Stillinger-Weber (force field) predicts that hexagonal cadmium telluride (P6_3mc, no. 186) (ε_biax = +0.8% in the (0001) plane) has a lowest optical-branch frequency at the BZ center (negative for an imaginary mode) of 47.56 1/cm.

PET-OMat-S+D3(BJ) (machine-learned potential) gives 4H-zinc(II) sulfide (P6_3mc, no. 186) (ε_biax = -0.8% in the (0001) plane) a lowest optical-branch frequency at the BZ center (negative for an imaginary mode) of 56.61 1/cm.

PET-OMat-S (machine-learned potential) gives ZnPbCs2Br6 (Pmm2, no. 25) a lowest optical-branch frequency at the BZ center (negative for an imaginary mode) of -121.1 1/cm.

LDA gives BiSbSe2Te (R3m, no. 160) (ε_biax = +1.2% in the (0001) plane) a lowest optical-branch frequency at the BZ center (negative for an imaginary mode) of 51.98 1/cm.

MACE-MPA-0 (machine-learned potential) predicts that NiIrSi4 (P4/mmm, no. 123) has a lowest optical-branch frequency at the BZ center (negative for an imaginary mode) of 106.8 1/cm.

PBEsol gives rubidium hexabromotellurate (Fm-3m, no. 225) (in the Rb2TeCl6 lattice) a lowest optical-branch frequency at the BZ center (negative for an imaginary mode) of -25.68 1/cm.

MACE-MPA-0 (machine-learned potential) gives Na2AlBZrO6 (R3m, no. 160) a lowest optical-branch frequency at the BZ center (negative for an imaginary mode) of -175.8 1/cm.

PBE predicts that cuprite dicopper oxide has a lowest optical-branch frequency at the BZ center (negative for an imaginary mode) of 66.82 1/cm.

PET-OMAD-S (machine-learned potential) gives SnSi5 (P2/m, no. 10) a lowest optical-branch frequency at the BZ center (negative for an imaginary mode) of 51.20 1/cm.

rigid-ion Morse (force field) predicts that tausonite (strontium titanium oxide) (-2% uniaxial strain parallel to [110]) has a lowest optical-branch frequency at the BZ center (negative for an imaginary mode) of 166.1 1/cm.

PET-OMAD-S (machine-learned potential) gives Al2InSc3N6 (Cm, no. 8) a lowest optical-branch frequency at the BZ center (negative for an imaginary mode) of 98.43 1/cm.

PET-OMAD-S (machine-learned potential) predicts that beta′-AgMg (ε_biax = +1.5% in the (001) plane) has a lowest optical-branch frequency at the BZ center (negative for an imaginary mode) of 203.8 1/cm.

rev-vdW-DF2 gives MgSnSe2 (P4mm) a lowest optical-branch frequency at the BZ center (negative for an imaginary mode) of 26.57 1/cm.

GFN1-xTB (tight binding) predicts that GeC (P63/mmc) (at 1 GPa) has a lowest optical-branch frequency at the BZ center (negative for an imaginary mode) of 25.38 1/cm.

GFN1-xTB (tight binding) predicts that Ti3SnO4 (Imm2) (remark: doubtful: it relaxed to a cell whose proportions differ from the given one's by over 8%) has a lowest optical-branch frequency at the BZ center (negative for an imaginary mode) of 68.63 1/cm.

PET-OMat-S (machine-learned potential) gives ZnScGe (P-62m, no. 189) a lowest optical-branch frequency at the BZ center (negative for an imaginary mode) of 80.05 1/cm.

MACE-MPA-0 (machine-learned potential) gives YScAlN3 (Amm2) a lowest optical-branch frequency at the BZ center (negative for an imaginary mode) of -275.2 1/cm.

PET-MAD-S 1.6 (machine-learned potential) predicts that HgCdSSe (R3m, no. 160) (external pressure of 1 GPa) has a lowest optical-branch frequency at the BZ center (negative for an imaginary mode) of 22.60 1/cm.

rVV10 predicts that SnZrTe4 (P-3m1, no. 164) has a lowest optical-branch frequency at the BZ center (negative for an imaginary mode) of 18.73 1/cm.

PET-OMat-S (machine-learned potential) gives Bi2AuAgBa2 (P-6m2, no. 187) (-3% uniaxial strain parallel to [0001]) a lowest optical-branch frequency at the BZ center (negative for an imaginary mode) of 11.60 1/cm.

PBE predicts that carbon dioxide (P4_32_12, no. 96) has a lowest optical-branch frequency at the BZ center (negative for an imaginary mode) of 155.8 1/cm and an ε_∞ (isotropic average) of 3.282.

MACE-MPA-0 (machine-learned potential) gives SiSn (Fm-3m, no. 225) (ε_biax = +0.75% in the (001) plane) a lowest optical-branch frequency at the BZ center (negative for an imaginary mode) of 159.4 1/cm.

SevenNet-0 (machine-learned potential) gives ZnMg3Se4 (Cmmm, no. 65) a lowest optical-branch frequency at the BZ center (negative for an imaginary mode) of 57.70 1/cm.

MACE-MPA-0+D3(BJ) (machine-learned potential) gives TiZn2GeO6 (R3, no. 146) a lowest optical-branch frequency at the BZ center (negative for an imaginary mode) of 131.8 1/cm.

PET-OMAD-S (machine-learned potential) gives a two-dimensional (2D) nanosheet of AgP2BiS6 a lowest optical-branch frequency at the BZ center (negative for an imaginary mode) of 13.27 1/cm.

PBE predicts that HgZn2MgSe4 (Pmm2, no. 25) (ε_biax = -1% in the (001) plane) has a lowest optical-branch frequency at the BZ center (negative for an imaginary mode) of 28.68 1/cm.

PET-OMat-S (machine-learned potential) gives SnSi3C2Ge2 (P3m1, no. 156) a lowest optical-branch frequency at the BZ center (negative for an imaginary mode) of 61.53 1/cm.

MACE-MPA-0 (machine-learned potential) predicts that Ti2ScKO6 (Fm-3m, no. 225) has a lowest optical-branch frequency at the BZ center (negative for an imaginary mode) of -320.2 1/cm.

PET-OMat-S (machine-learned potential) gives C40 molybdenum disilicide (ε_biax = +3% in the (0001) plane) a lowest optical-branch frequency at the BZ center (negative for an imaginary mode) of 174.1 1/cm.

optB88-vdW predicts that 3R-MoSSe (R3m, no. 160) (-3% (0001) biaxial strain, out-of-plane dimension fixed) has a lowest optical-branch frequency at the BZ center (negative for an imaginary mode) of 202.5 1/cm.

r2SCAN gives zinc metasilicate (C2/m, no. 12) (+1% uniaxial strain parallel to [010]) a lowest optical-branch frequency at the BZ center (negative for an imaginary mode) of 107.6 1/cm.

PBEsol gives AlIn3P4 (R3m, no. 160) (+2% (0001) biaxial strain, out-of-plane dimension fixed) a lowest optical-branch frequency at the BZ center (negative for an imaginary mode) of 46.53 1/cm.